Simulation summary

formula  space group  case  theory  remark  result
Mg₅Hf₃ (110) surface  P4/mmm  8.8 Å film  HSEsol  -  computed E_g 0.0 eV
TlPS₃ (110) surface  Immm  10.2 Å film  DFT-PBEsol  -  specific surface energy 0.1 J m⁻²
ordered CaCu₂Si₀.₅Ge₀.₅  P3̄m1  Cu-site Zn (next to 3 Cu and 3 Si), 1 in 16  MACE-MPA-0 (machine-learned potential)  -  substitution energy E_sub 0.2 eV
Pd₄Te (110) surface  P4̄2₁c  15.2 Å film  DFT-r2SCAN  -  computed E_g 0.0 eV
MnSn₄Te₅ (110) surface  I4  20.7 Å film  EV93  not the ground state  total magnetic moment per atom 0.5 μB/atom
zinc germanium nitride  R3m  neutral Ge-on-Zn antisite, 28-atom cell, from the pure elements  PET-OMat-S (machine-learned potential)  -  formation energy 0.9 eV
Sc2FeAl4Ge2  I4/mmm  (100) surface, 6.0 Å film  DFT-PBEsol  -  workfunction 4.3 eV
KH₃Cu₂P₂O₈F₂  C2/m  neutral H-site vacancy (2-fold site), 36-atom cell  DFT-r2SCAN  -  average outward relaxation of the first-neighbor shell around the defect 0.116 Å; maximum change in position of a host atom 0.650 Å
K4Cu2SbBi  Amm2  Sn substituting for Sb, 1 in 4  r2SCAN+rVV10  doubtful  total magnetic moment per cell 0.500 μ_B; largest atomic spin magnetic moment 0.057 μ_B
SrCa₃Mg  Pm3̄m  Mg-site Li, 1 in 6  DFT-HSE06  -  substitution energy E_sub 0.2 eV
InMnGaF₆ (112̄0) surface  P312  5.4 Å film  DFT-r2SCAN  -  total magnetic moment per atom 0.6 μB/atom
ordered SnTe₀.₇₅Se₀.₂₅  Pm3̄m  -  DFT-HSE06  doubtful: it includes the strain energy of another functional's geometry  energy relative to the composition-weighted average of SnTe and SnSe in their Fm3̄m forms 18.35 meV atom⁻¹
ordered HgS₀.₅Te₀.₅  I4̄2d  neutral F interstitial, 32-atom cell  DFT-PBEsol  -  maximum change in position of a host atom 0.851 Å
Cs₂PbO₂  P1̄  -  DFT-HSE06  -  cell length a 7.881 Å; lattice parameter b 8.220 Å; c-axis length 11.01 Å; ρ 5.671 g/cm³; average nearest-neighbor distance ⟨d_NN⟩ 2.459 Å; shortest nearest-neighbor distance 2.111 Å
Sr₂Pd₃AuGa₄  P4̄m2  -  DFT-PBEsol  -  mean density of states in a window of roughly ±0.4 eV centred on E_F 0.503 states/eV per atom
Ta₅Nb₂Ni₆ (101̄1) surface  R3̄m  4.2 Å film  HISS  -  workfunction 4.3 eV
SnTe2  Pa-3  (110) surface, 7.9 Å film  vdW-DF3-opt2  doubtful: the cells may differ in a second way, such as a distortion that only some of them made, so their differences needn't come from the stated change  valence band maximum below the vacuum level 4.6 eV
copper iron tin sulfide (100) surface  I4̄2m  5.4 Å film  DFT-HSE06  not the ground state  total magnetic moment per atom 0.5 μB/atom
MgScCu₄  F4̄3m  Mg-site Ag, 25% Ag  DFT-r2SCAN  -  cell length a 6.983 Å; average distance from the impurity site to the 16 nearest atoms 2.916 Å; per-atom volume change ΔV/V_0 -0.819 %
Sc₃GaO₆  Cmc2₁  -  DFT-HSE06  -  cell length a 8.278 Å; lattice parameter b 10.43 Å; c-axis length 5.110 Å
Sr₂Ni₆Sn  C2/m  -  DFT-PBEsol  -  bulk modulus 96 GPa
Sr2VNbO6  C2/m  La substituting for Sr, 1 in 6  DFT-r2SCAN  doubtful  substitution energy E_sub -0.9 eV
Sc₂Rh₅B₂Si  P4/mbm  B-site N, 1 in 8  DFT-HSE06  -  mean density of states in a window of roughly ±0.4 eV centred on E_F 0.208 states/eV per atom
SrPd₂Zn  C2/m  neutral Zn-site vacancy (site 2 of 2), 36-atom cell  DFT-PBEsol  -  mean density of states in a window of roughly ±0.4 eV centred on E_F 0.351 states/eV per atom
Ti₂W  P2₁/m  -  DFT-PBEsol  -  mean density of states in a window of roughly ±0.2 eV centred on E_F 1.389 states/eV per atom
CoPdSi  P4/nmm  Si-site Ga, 1 in 8  DFT-r2SCAN  -  mean density of states in a window of roughly ±0.4 eV centred on E_F 0.518 states/eV per atom; largest atomic spin magnetic moment 1.379 μ_B
Mg2Cd5STe6  Cm  Se substituting for Te (site 5 of 6), 1 in 12  DFT-HSE06  -  substitution energy E_sub -0.4 eV
Ca3Pt2In3  P31m  Pd substituting for Pt, 1 in 6  BLYP  doubtful: it includes the strain energy of another functional's geometry  substitution energy E_sub 0.5 eV
sodium ferrite  Pc  O-site Cl (site 2 of 2), 1 in 16  DFT (LDA)  doubtful: the moment doesn't fit the electron count, so bands are partly filled on this k-mesh  total magnetic moment per cell 0.854 μ_B; largest atomic spin magnetic moment 3.534 μ_B
MgNi₃  P4̄m2  neutral Ni-site vacancy (16-fold site), 24-atom cell, Mg-rich  optB88-vdW  doubtful: it includes the strain energy of another functional's geometry  formation energy 0.8 eV
Ir3Co  Imm2  (100) surface, 8.1 Å film  DFT-PBEsol  -  average nearest-neighbor distance ⟨d_NN⟩ 2.521 Å; film thickness measured between the outermost atomic centers 6.525 Å; shortest nearest-neighbor distance 2.436 Å
CaNi8  I4/mmm  neutral Ni vacancy (next to 1 Ca and 11 Ni), 27-atom cell  DFT-r2SCAN  -  mean density of states in a window of roughly ±0.4 eV centred on E_F 1.059 states/eV per atom; spin polarisation near the Fermi level -70.38 %; total magnetic moment per cell 14.25 μ_B; largest atomic spin magnetic moment 0.754 μ_B